Cs2Ni3Te4 (space group Fmmm)
functional: DFT-PBEsol
volume: 30 Å³ per atom

Ir2Cu2S5O (space group P1)
functional: optPBE-vdW
remark: doubtful: it includes the strain energy of another functional's geometry
energy of mixing from IrCuO3 and IrCuS3 in the C2/m structure: 46.81 meV/atom